Simulation summary

With r2SCAN, we obtain for an ordered alloy with Zn on 1 of 8 Ga sites in GaAs in F-43m (neutral Ga7ZnAs8 cell of symmetry F-43m, in shear on (111) along [11-2], other stresses relaxed) a separation of the zinc–arsenic neighbours most extended by the load when sheared to 17.5% strain of 2.458 Å, a separation of the zinc–arsenic neighbours most extended by the load when sheared to 21% strain of 2.470 Å, a separation of the zinc–arsenic neighbours most extended by the load when sheared to 24.5% strain of 2.484 Å, a separation of the zinc–arsenic neighbours most extended by the load when sheared to 28% strain of 2.500 Å, a separation of the zinc–arsenic neighbours most extended by the load when sheared to 31.5% strain of 2.520 Å and a separation of the zinc–arsenic neighbours most extended by the load when sheared to 35% strain of 2.543 Å.